Q: What does DFT-r2SCAN give for Sr3LaMg8 in R3m?
A: The reflectance at a wavelength of 450 nm is 48 %, the reflectance at a wavelength of 550 nm is 71 %, the reflectance at a wavelength of 633 nm is 76 % and the reflectance at a wavelength of 650 nm is 75 %.

Q: What does DFT-r2SCAN give for BaCaAg4 in P6/mmm?
A: The reflectance at a wavelength of 450 nm is 63 %, the reflectance at a wavelength of 550 nm is 63 %, the reflectance at a wavelength of 633 nm is 64 % and the reflectance at a wavelength of 650 nm is 64 %.

Q: What does DFT-r2SCAN give for TiCrRuGa in F-43m?
A: The reflectance at a wavelength of 450 nm is 51 %, the reflectance at a wavelength of 550 nm is 48 %, the reflectance at a wavelength of 633 nm is 55 % and the reflectance at a wavelength of 650 nm is 54 %.

Task: estimate the DFT-r2SCAN result for YMn6Ga2Sn4 in P6/mmm.
Answer: reflectance at a wavelength of 450 nm 48 %, reflectance at a wavelength of 550 nm 56 %, reflectance at a wavelength of 633 nm 58 % and reflectance at a wavelength of 650 nm 59 %